Simulation summary

RPBE on r2SCAN+rVV10 geometries gives a ferroelectric o-phase (Pca21) ZrO$_2$ (001) layer between two grounded N-terminated ZrN (111) contacts (8 cation planes thick, rock-salt ZrN strained to fit the film, single domain, polarization counted from cubic fluorite) (remark: the same calculation in HSE06 missed its lab check; the electrode is strained by up to 6.2%; an electrode reconstructed; an interface reacted) an electron barrier Φ$_e$ at the interface with negative bound polarization charge of 1.87 eV, an electron Schottky barrier height with polarization pointing toward the interface of 1.29 eV, an E$_F$ − E$_V$ at the interface that the polarisation points away from of 2.13 eV and a Schottky barrier for holes Φ$_{Bp}$ (P toward the contact) of 2.71 eV.

LDA on r2SCAN+rVV10 geometries predicts that a ferroelectric o-phase (Pca21) Hf$_{0.5}$Zr$_{0.5}$O$_2$ (001) layer between two grounded Ti-terminated TiC (111) contacts (abrupt monodomain MFM stack, ordered alloy of 8 cation layers, rs-TiC strained to the ferroelectric's lattice, P with respect to cubic fluorite) (remark: the same calculation in HSE06 missed its lab check; the film became distorted at an interface) has an electron barrier Φ$_e$ at the interface with negative bound polarization charge of 0.67 eV and an electron Schottky barrier height with polarization pointing toward the interface of 0.28 eV.

LDA on r2SCAN+rVV10 geometries gives a wurtzite Al$_{0.67}$Sc$_{0.33}$N(0001) film sandwiched between two Mo(110) electrodes under short-circuit boundary conditions (8 cation planes thick, ordered alloy with zigzag chains of the rarer cation, bcc Mo strained to fit the film, abrupt single-domain model, with 1/3 N removed for each outermost cation at its top interface, polarized away from the top interface) (remark: the same calculation in HSE06 missed its lab check) an electron barrier Φ$_e$ at the interface with negative bound polarization charge of 0.58 eV, an electron Schottky barrier height with polarization pointing toward the interface of 1.15 eV, an E$_F$ − E$_V$ at the interface that the polarisation points away from of 2.22 eV and a Schottky barrier for holes Φ$_{Bp}$ (P toward the contact) of 1.66 eV.

HSE06 band edges on the r2SCAN+rVV10 line-up predicts that a polar Pca2_1 Hf$_{0.5}$Zr$_{0.5}$O$_2$(001) slab between the (110) faces of two molybdenum electrodes shorted together (8 cation monolayers, chemically ordered alloy, epitaxially strained bcc Mo, ideal abrupt monodomain, nonpolar reference cubic fluorite, Ru substituted for the electrode metal in the plane next to the film at the top interface, P pointing into the top interface) (remark: this method missed its lab check; an electrode reconstructed) has an electron barrier Φ$_e$ at the interface with negative bound polarization charge of 2.15 eV, an electron Schottky barrier height with polarization pointing toward the interface of 3.01 eV, an E$_F$ − E$_V$ at the interface that the polarisation points away from of 3.64 eV and a Schottky barrier for holes Φ$_{Bp}$ (P toward the contact) of 2.78 eV.

PBEsol on r2SCAN+rVV10 geometries gives a polar Pca2_1 HfO$_2$(001) slab between the (110) faces of two tungsten electrodes shorted together (8 cation planes thick, bcc W strained to fit the film, abrupt single-domain model, polarization counted from cubic fluorite, with 1/2 O removed for each outermost cation at its top interface, polarized toward the top interface) (remark: the same calculation in HSE06 missed its lab check) an electron barrier Φ$_e$ at the interface with negative bound polarization charge of 1.47 eV, an electron Schottky barrier height with polarization pointing toward the interface of 1.26 eV, an E$_F$ − E$_V$ at the interface that the polarisation points away from of 2.90 eV and a Schottky barrier for holes Φ$_{Bp}$ (P toward the contact) of 3.11 eV.

HSE06 band edges on the r2SCAN+rVV10 line-up predicts that a shorted capacitor of wurtzite Ga0.67Sc0.33N (0001) between Ta-ended TaC(111) electrodes (8 cation planes thick, ordered alloy with zigzag chains of the rarer cation, rock-salt TaC strained to fit the film, abrupt single-domain model) (remark: this method missed its lab check) has an electron barrier Φ$_e$ at the interface with negative bound polarization charge of 1.51 eV, an electron Schottky barrier height with polarization pointing toward the interface of 0.70 eV, an E$_F$ − E$_V$ at the interface that the polarisation points away from of 2.78 eV and a Schottky barrier for holes Φ$_{Bp}$ (P toward the contact) of 3.59 eV.

RPBE on r2SCAN+rVV10 geometries gives a shorted capacitor of polar (Pca21) HfO2 (111) between Re(0001) electrodes (6 cation planes thick, hcp Re strained to fit the film, abrupt single-domain model, polarization counted from cubic fluorite) (remark: the same calculation in HSE06 missed its lab check) an electron barrier Φ$_e$ at the interface with negative bound polarization charge of 1.78 eV, an electron Schottky barrier height with polarization pointing toward the interface of 1.96 eV, an E$_F$ − E$_V$ at the interface that the polarisation points away from of 2.76 eV and a Schottky barrier for holes Φ$_{Bp}$ (P toward the contact) of 2.58 eV.

RPBE on r2SCAN+rVV10 geometries gives wurtzite Al$_{0.75}$Y$_{0.25}$N(0001) sandwiched between short-circuited Zr-terminated ZrB$_2$(0001) electrodes (8 cation layers thick, ordered alloy with zigzag minority-cation chains, AlB$_2$-type ZrB$_2$ strained to match the film, abrupt interfaces, single domain) (remark: the same calculation in HSE06 missed its lab check; the electrode is strained by up to 5.6%; carriers spilled into the film in r2SCAN+rVV10, so barriers and fields reflect a pinned band edge, not the interface) an electron barrier Φ$_e$ at the interface with negative bound polarization charge of -0.72 eV, an electron Schottky barrier height with polarization pointing toward the interface of 1.28 eV, an E$_F$ − E$_V$ at the interface that the polarisation points away from of 3.56 eV and a Schottky barrier for holes Φ$_{Bp}$ (P toward the contact) of 1.56 eV.

PBEsol on r2SCAN+rVV10 geometries predicts that a ferroelectric o-phase (Pca21) Hf$_{0.5}$Zr$_{0.5}$O$_2$ (001) layer between two grounded Ti-terminated TiN (111) contacts (8 cation planes thick, ordered alloy, rock-salt TiN strained to fit the film, abrupt single-domain model, polarization counted from cubic fluorite, with Y in place of all the outermost cations and 1/2 O removed for each outermost cation at its top interface, polarized away from the top interface) (remark: the same calculation in HSE06 missed its lab check; the film became distorted at an interface) has an electron barrier Φ$_e$ at the interface with negative bound polarization charge of 1.61 eV, an electron Schottky barrier height with polarization pointing toward the interface of 0.29 eV, an E$_F$ − E$_V$ at the interface that the polarisation points away from of 2.39 eV and a Schottky barrier for holes Φ$_{Bp}$ (P toward the contact) of 3.72 eV.

r2SCAN+rVV10 gives a polar Pca2_1 ZrO$_2$(111) slab between the (0001) faces of two ruthenium electrodes shorted together (6 cation planes thick, hcp Ru strained to fit the film, abrupt single-domain model, polarization counted from cubic fluorite, with 1/2 H added for each outermost cation at its top interface, polarized toward the top interface) (remark: the same calculation in HSE06 missed its lab check) an electron barrier Φ$_e$ at the interface with negative bound polarization charge of 1.63 eV, an electron Schottky barrier height with polarization pointing toward the interface of 1.73 eV, an E$_F$ − E$_V$ at the interface that the polarisation points away from of 2.77 eV and a Schottky barrier for holes Φ$_{Bp}$ (P toward the contact) of 2.67 eV.

PBEsol with a finer k-mesh on r2SCAN+rVV10 geometries gives a polar Pca2_1 ZrO$_2$(001) slab between the (110) faces of two tantalum electrodes shorted together (ferroelectric thickness 8 cation layers, mismatch strain applied to the bcc Ta metal, abrupt junctions, one domain, P referred to centrosymmetric cubic fluorite) (remark: the same calculation in HSE06 missed its lab check) an electron barrier Φ$_e$ at the interface with negative bound polarization charge of 0.80 eV and an electron Schottky barrier height with polarization pointing toward the interface of 1.22 eV.

PBEsol with a finer k-mesh on r2SCAN+rVV10 geometries gives a ferroelectric o-phase (Pca21) Hf$_{0.5}$Zr$_{0.5}$O$_2$ (001) layer between two grounded O-terminated RuO$_2$ (100) contacts (8 cation planes thick, ordered alloy, rutile RuO2 strained to fit the film, abrupt single-domain model, polarization counted from cubic fluorite, with 1/2 O added for each outermost cation at its top interface, polarized away from the top interface) (remark: the same calculation in HSE06 missed its lab check; sensitive to spin; the film became distorted at an interface) an electron barrier Φ$_e$ at the interface with negative bound polarization charge of 3.58 eV, an electron Schottky barrier height with polarization pointing toward the interface of 1.87 eV, an E$_F$ − E$_V$ at the interface that the polarisation points away from of 0.47 eV and a Schottky barrier for holes Φ$_{Bp}$ (P toward the contact) of 2.18 eV.